First-principles data

harmonic transition-state theory on RPBE//rev-vdW-DF2 gives the surface reaction (CH3)3CNH2(ad) → (CH3)3CNH(ad) + H(ad) on ethylbenzene-modified Mo(110) (1.7 molecules nm⁻²) (1.75 nm² cell, PhEt: ethylbenzene) (remark: the barrier may be too high, as the path starts above the reactants' lowest state; the layer rearranges into a higher form than its reference, and a lower one may exist; the search may have missed a lower arrangement of the layer; any barrier to entering the layer is left out; may be too fast, as any rise to the separated fragments isn't counted) a log₁₀ of the reaction probability per gas-surface collision at 300 °C, without blocking by the layer of -14.5.

harmonic transition-state theory on rev-vdW-DF2 predicts that the reaction Ru(cymene)(tmm)* → Ru(cyclo[C(C(CH3)2)CHCHC(CH3)CHCH])(tmm)* + H* on Ru(0001) precovered with 7.5 O per nm² (1.59 nm² cell, cymene: p-cymene, tmm: trimethylenemethane) (remark: this method missed its lab check on clean surfaces' barriers; the barrier may be too high, as the path starts above the reactants' lowest state; any barrier to entering the layer is left out; may be too fast, as any rise to the separated fragments isn't counted) has a log₁₀ of the reaction probability per gas-surface collision at 300 °C, without blocking by the layer of -1.7.